Calculated properties

Crystal  System  Theory  Remark  Vacuum level at the polarization's positive face minus that at its negative face [eV]
Pca2_1 HfO<sub>2</sub> (011) slab in vacuum (8 cation layers)  polar axis along c, 3 O replaced by NH on each surface per 37 Å² cell  PBEsol on r2SCAN+rVV10 geometries  not checked against measurements; it may have no barrier to the lower form; sensitive to the arrangement of H; only metastable  -0.76